First-principles data

Within DFT (LDA), tetragonal GaLa₃ (P4/mmm) is found to have a lowest optical phonon frequency at Γ (imaginary shown as negative) of 38.95 cm-1.